Computed values

CaLaRh in R-3m was studied in r²SCAN+rVV10, where its stiffness matrix element C11 equals 54.0 GPa, its stiffness matrix element C12 equals 27.7 GPa, its stiffness matrix element C13 equals 21.5 GPa, its stiffness matrix element C33 equals 28.3 GPa, its stiffness matrix element C44 equals 10.6 GPa and its stiffness matrix element C14 equals 3.8 GPa.

TiNb2Sb in Ama2 was studied in r²SCAN, where its real part ε1 of the complex permittivity for 633 nm light equals 1.8 and its imaginary permittivity ε″ at 633 nm equals 27.

Nb2Rh3Pt3 in Pmmm was studied in r²SCAN, where its Vzz(Nb) equals 0.34 ×10²¹ V/m², its EFG asymmetry (Nb) equals 0.68, its absolute value of eQV_zz/h at the niobium nucleus equals 2.65 MHz and its highest nuclear quadrupole resonance frequency of niobium equals 0.425 MHz.

The Mössbauer signal from 119Sn nuclei in LaScPd2Sn2 in P-3m1 was studied in r²SCAN, where its Sn Mössbauer isomer shift with respect to CaSnO3 or SnO2 equals 1.71 mm/s, its quadrupole splitting (QS) at the Sn site equals -0.93 mm/s, its Vzz(Sn) equals 11.2 ×10²¹ V/m² and its EFG asymmetry (Sn) equals 0.00.

Cd(NO3)2·4H2O in Fdd2 was studied in r²SCAN+rVV10, where its compression modulus equals 28 GPa.

BiSbP in P-1 was studied in r²SCAN+rVV10, where its shortest P–P distance equals 2.20 Å, its closest Sb–P contact distance equals 2.59 Å and its closest Bi–P contact distance equals 2.74 Å.

Zr2IrGa in P21/m was studied in r²SCAN, where its reflectance at 450 nm equals 47 %, its reflectance at 550 nm equals 50 %, its reflectance at 633 nm equals 53 % and its reflectance at 650 nm equals 53 %.

perovskite SrPuO3 was studied in r²SCAN, where its effective mass of holes in the a direction equals 2.1 m_0, its hole effective mass along c equals 2.5 m_0 and its hole effective mass along the b axis equals 6.8 m_0.

Within r²SCAN + spin-orbit coupling, C2H5ClN6PbS in P21/c is found to have a spin splitting ΔEVB of 0.00 meV, a coefficient α of the SOC-induced valence-band spin splitting of 0.00 eV Å, a SOC-induced conduction-band spin splitting of 0.00 meV and a SOC-induced spin-splitting parameter α (conduction band) of 0.00 eV Å.

KCrF3 in I4/mcm was studied in r²SCAN+U, where its E_hull equals 46 meV per atom and its ρ equals 3.35 g/cm^3.

Within r²SCAN, Pd4Sn3 in I4/mmm is found to have an interband ε2 at 0.5 eV of 76, an interband ε2 at 0.75 eV of 50, an interband ε2 at 1 eV of 36, an interband ε2 at 1.25 eV of 30, an interband ε2 at 1.5 eV of 28 and an interband ε2 at 2 eV of 15.

Ca6Sn2NH in Fm-3m was studied in r²SCAN, where its volume per atom equals 23.6 Å^3/atom.

Within r²SCAN+rVV10 shifted to the HSE06 gap, RbNaY2Cl8 in P2/m is found to have an energy at which direct absorption first reaches 1 per micrometre of 6.31 eV, a computed absorption onset relative to the band gap of 0.77 eV, an energy at which direct absorption first reaches 10 per micrometre of 6.44 eV, an α_direct at λ = 589 nm of 0.00 per μm and an ideal solar cell efficiency for a 0.5 μm thick absorber with direct absorption only of 0.0 %.

Within r²SCAN, BiGaTeO6 in P312 is found to have a volume per atom of 12.8 Å^3/atom.

Within r²SCAN, YBi2Cu2O4Se2 in I4/mmm is found to have a Vzz(Cu) of 2.14 ×10²¹ V/m², an EFG asymmetry (Cu) of 0.00, an absolute value of eQV_zz/h at the copper nucleus of 11.4 MHz, a highest nuclear quadrupole resonance frequency of copper of 5.69 MHz, a Vzz(O) of 6.44 ×10²¹ V/m² and an EFG asymmetry (O) of 0.96.

Ce2UAs2N2 in C2/m was studied in r²SCAN, where its volume per atom equals 20.9 Å^3/atom.

BaAu2Zn in Pnma was studied in r²SCAN, where its Vzz(Ba) equals 4.91 ×10²¹ V/m², its EFG asymmetry (Ba) equals 0.82, its absolute value of eQV_zz/h at the barium nucleus equals 28.0 MHz, its highest nuclear quadrupole resonance frequency of barium equals 15.5 MHz, its Vzz(Zn) equals 6.93 ×10²¹ V/m² and its EFG asymmetry (Zn) equals 0.19.

BeFeGe2O6 in C2/c was studied in r²SCAN+U, where its average Bader charge of Be equals 1.77 e, its average Bader charge of Fe equals 1.50 e, its average Bader charge of Ge equals 2.52 e and its average Bader charge of O equals -1.38 e.

Within r²SCAN+U, Rb3Cu2PdCl9 in P-3m1 is found to have a magnetization M of 0.00 μB per atom.

Within r²SCAN, Sc8TiGa2 in C2/m is found to have an average Bader charge of Sc of 0.90 e, an average Bader charge of Ti of -2.01 e and an average Bader charge of Ga of -2.30 e.

Within r²SCAN, YS2 in C2/m is found to have an electron DOS mass mde of 0.59 m_0, an effective DOS Nc (T = 300 K) of 1.1e+19 cm⁻³, a gap to the next-higher conduction band of 1.07 eV, a mh of 1.3 m_0, a hole DOS effective mass of 3.1 m_0 and an effective density of states at the valence band edge at 300 K of 1.4e+20 cm⁻³.

Sc3AuZn2 in P-3m1 was studied in r²SCAN, where its Fermi-level DOS projected onto Sc 3d orbitals (per eV per Sc atom) equals 0.90, its Fermi-level DOS projected onto Au 5d orbitals (per eV per Au atom) equals 0.097 and its Fermi-level DOS projected onto Zn 3d orbitals (per eV per Zn atom) equals 0.014.

CeRuIn in C2/m was studied in r²SCAN, where its Vzz(Ru) equals 22.6 ×10²¹ V/m², its EFG asymmetry (Ru) equals 0.48, its absolute value of eQV_zz/h at the ruthenium nucleus equals 251 MHz, its highest nuclear quadrupole resonance frequency of ruthenium equals 72.3 MHz, its Vzz(In) equals 9.77 ×10²¹ V/m² and its EFG asymmetry (In) equals 0.47.

SrZn2InGa in I4mm was studied in r²SCAN, where its closest Zn–Ga contact distance equals 2.57 Å, its closest In–Ga contact distance equals 2.72 Å and its closest Sr–Ga contact distance equals 3.41 Å.

Within r²SCAN, YZnSbO in P4/nmm is found to have an E_hull of 13 meV per atom, an atomization energy per atom of 4.61 eV/atom, a ρ of 6.22 g/cm^3 and a DFT+SOC formation energy of -1.864 eV/atom.

Within r²SCAN, Sc6GaSe3S2 in C2/m is found to have a ρλ along the worst axis of 31.5 ×10⁻¹⁶ Ω m².

Within r²SCAN, K3PrSb2O6 in P-3m1 (remark: 4f levels left out) is found to have an E_hull of 0.0 meV per atom, a ρ of 4.17 g/cm^3 and a DFT+SOC formation energy of -2.107 eV/atom.

Y2AlTe in Cmcm was studied in r²SCAN+rVV10, where its volume per atom equals 27.0 Å^3/atom.

Within r²SCAN+U+rVV10, CrRe2O8 in C2/m is found to have a Vzz(Cr) of -5.24 ×10²¹ V/m², an EFG asymmetry (Cr) of 0.13, an absolute value of eQV_zz/h at the chromium nucleus of 19.0 MHz, a highest nuclear quadrupole resonance frequency of chromium of 9.53 MHz, a Vzz(Re) of 18.8 ×10²¹ V/m² and an EFG asymmetry (Re) of 0.84.

Within r²SCAN, C7H12N2O6 in P21 is found to have a r2SCAN Eg w/o SOC of 2.82 eV.

RbIO3 in Pmn21 was studied in r²SCAN, where its me* along c equals 0.42 m_0, its electron mass parallel to the a-axis equals 0.47 m_0 and its electron effective mass along [010] equals 1.2 m_0.

Within r²SCAN, ZnGa5Al6 in C2/m is found to have a formation energy per atom of 0.08 eV/atom.